{"compound": "HfTi2VO8 (hafnium titanium vanadium oxide)", "system": "(001) thin film, thickness ≈ 10 Å, indices referred to the ordered cell, Se substituted for the outermost O", "method": "HSE06", "remark": "doubtful", "work function [eV]": 5.72}